DFT results

With PW6B95-D3(BJ)//ωB97X-D3(BJ), we obtain for the gas-phase reaction between Sb(N(CH3)2)3 and Si2H6 that forms SbH(N(CH3)2)2 and CH3N(CH3)SiH2SiH3 (remark: not checked against measurements) a H(products) − H(reactants) at 298 K of -24.5 kJ/mol. Calculations on the gas-phase protolysis W(OH)3Br2 + H2O → W(OH)4Br + HBr with PW6B95-D3(BJ)//ωB97X-D3(BJ) (remark: the same calculation in ωB97M-V missed its lab check on transition metals' reaction enthalpies; strong spin-orbit coupling is left out) yield a H(products) − H(reactants) at 298 K of 18.8 kJ/mol. Calculations on the gas-phase oxidative addition TaHCp2 + NH3 → TaH2(NH2)Cp2 with ωB97M-V//ωB97X-D3(BJ) (remark: this method missed its lab check on transition metals' reaction enthalpies; strong spin-orbit coupling is left out) yield a H(products) − H(reactants) at 298 K of -85.5 kJ/mol, a ΔG_rxn (100 °C, 1 bar) of -22.4 kJ/mol, a ΔG_rxn (200 °C, 1 bar) of -5.6 kJ/mol, a ΔG_rxn (300 °C, 1 bar) of 11.0 kJ/mol and a ΔG_rxn (400 °C, 1 bar) of 27.4 kJ/mol. With ωB97M-V//ωB97X-D3(BJ), we obtain for the gas-phase protolysis TaH2Cp2I + HI → TaHCp2I2 + H2 (remark: this method missed its lab check on transition metals' reaction enthalpies) a H(products) − H(reactants) at 298 K of -68.0 kJ/mol, a ΔG_rxn (100 °C, 1 bar) of -61.0 kJ/mol, a ΔG_rxn (200 °C, 1 bar) of -59.1 kJ/mol, a ΔG_rxn (300 °C, 1 bar) of -57.4 kJ/mol and a ΔG_rxn (400 °C, 1 bar) of -55.7 kJ/mol. With PBE0-D3(BJ)//ωB97X-D3(BJ), we obtain for the gas-phase abstraction MoCp2Cl2 + CH3 → MoCp2Cl + CH3Cl (remark: the same calculation in ωB97M-V missed its lab check on transition metals' reaction enthalpies) a H(products) − H(reactants) at 298 K of -67.6 kJ/mol. Calculations on the gas-phase abstraction Al(C2H5)3 + Cl → Al(CH3CH)(C2H5)2 + HCl with PBE0-D3(BJ)//ωB97X-D3(BJ) yield a H(products) − H(reactants) at 298 K of -50.2 kJ/mol. Calculations on the gas-phase reaction Ga(CH3O)F2 + CH3OH → Ga(CH3O)2F + HF with r2SCAN-D4//ωB97X-D3(BJ) yield a H(products) − H(reactants) at 298 K of 24.7 kJ/mol. Calculations on the gas-phase abstraction Mo(PhEt)2 + CH3 → Mo(cyclo[C(CH2CH2)CHCHCHCHCH])(PhEt) + CH4 (PhEt: ethylbenzene) with PW6B95-D3(BJ)//ωB97X-D3(BJ) (remark: the same calculation in ωB97M-V missed its lab check on transition metals' reaction enthalpies) yield a H(products) − H(reactants) at 298 K of -20.6 kJ/mol. With r2SCAN-D4//ωB97X-D3(BJ), we obtain for the metathesis reaction HfH(CH3O)3 + SiH4 → HfH2(CH3O)2 + SiH3OCH3 in the gas phase (remark: not checked against measurements) a H(products) − H(reactants) at 298 K of 105.5 kJ/mol. Calculations on the gas-phase ligand exchange Pt(MeCp)(CH3)3 + GeH4 → PtH(MeCp)(CH3)2 + GeH3CH3 with PBE0-D3(BJ)//ωB97X-D3(BJ) (remark: not checked against measurements) yield a H(products) − H(reactants) at 298 K of -42.5 kJ/mol. Calculations on the gas-phase reaction SiH3CH3 + H2 → SiH4 + CH4 with ωB97M-V//ωB97X-D3(BJ) yield a H(products) − H(reactants) at 298 K of -16.7 kJ/mol, a ΔG_rxn (100 °C, 1 bar) of -18.6 kJ/mol, a ΔG_rxn (200 °C, 1 bar) of -18.5 kJ/mol, a ΔG_rxn (300 °C, 1 bar) of -18.0 kJ/mol and a ΔG_rxn (400 °C, 1 bar) of -17.3 kJ/mol. Calculations on the gas-phase ligand exchange PtH3F3 + AlH3 → PtH4F2 + AlH2F with PBE0-D3(BJ)//ωB97X-D3(BJ) (remark: not checked against measurements; a species has a lower, rearranged form; strong spin-orbit coupling is left out; a species is a high-lying triplet, not what would really form) yield a H(products) − H(reactants) at 298 K of -281.4 kJ/mol.